With PBEsol, we obtain for monoclinic WAlO4 (C2/m) (+3% biaxial (100) strain at constant perpendicular cell length) a theoretical minimum direct band gap of 1.076 eV. Calculations on tetragonal MgNiPtIn (P4/mmm) with r²SCAN yield a crystal density of 10.54 g/cc, a nearest-neighbor distance averaged over all atoms of 2.713 angstrom, a lattice parameter a of 4.182 angstrom, a lattice parameter c of 14.15 angstrom and a mean Ni-site bond distance (CN = 8) of 2.670 angstrom. With r²SCAN, we obtain for tetragonal ordered Ta0.5Nb2.5Ir (P-4m2) an average volume per atom of 17.1 Å^3/atom. Calculations on HfVSe4 (P21/m) (spins ferromagnetic) with LDA yield a DOS near EF (about ±0.4 eV) of 0.494 states/eV per atom, a spin polarisation in the vicinity of the Fermi level of 43.51 % and a largest local spin magnetic moment μ_spin of 1.144 μ_B. With r²SCAN, we obtain for orthorhombic VPSe (Immm) (+1.5% (001) biaxial strain) a DOS near EF (about ±0.2 eV) of 0.342 states/eV per atom, a spin polarisation in the vicinity of the Fermi level of 59.72 %, a largest local spin magnetic moment μ_spin of 0.969 μ_B, a strain-induced change in total energy of 4.511 meV/atom and a mean in-plane stress σ∥ (positive = tensile) of 3.291 GPa. Calculations on orthorhombic NbMoCo3Al3 (Pmm2) with MS-PBEl yield a DOS near EF (about ±0.2 eV) of 0.549 states/eV per atom, a spin polarisation in the vicinity of the Fermi level of 22.46 % and a largest local spin magnetic moment μ_spin of 1.749 μ_B. With HSE06, we obtain for cubic YbPt (Pm-3m) (+2.4% (111) biaxial strain) a DOS near EF (about ±0.2 eV) of 0.398 states/eV per atom, an average Fermi velocity of 1.936 10⁵ m/s, a strain-induced change in total energy of 10.58 meV/atom and a mean in-plane stress σ∥ (positive = tensile) of 3.159 GPa. With M06-SX, we obtain for Cd2Mg4Se3Te3 (P3m1) a theoretical VBM–CBM gap of 1.69 eV. With DD-r2SCANH, we obtain for rhombohedral Sr2LaTaO6 (R-3) a theoretical minimum direct band gap of 6.319 eV and a median optical excitation energy of 10.84 eV. With PBEsol, we obtain for ScTa6Nb2 (P-3m1) (-1% uniaxial strain along [11-20]) a theoretical VBM–CBM gap of 0.00 eV. With TM, we obtain for Y2Ru3RhB4C2 (C222) (remark: doubtful: it includes the strain energy of another functional's geometry) a ΔEf of -0.37 eV per atom. Calculations on Ga7N2P5 (I-4m2) (+0.75% uniaxial strain along [001]) with PBEsol yield a direction-averaged hole mass mh (harmonic mean) of 0.158 m_0, a strain-induced change in total energy of 0.303 meV/atom and a stress along the uniaxial loading direction (positive for tension) of 0.774 GPa.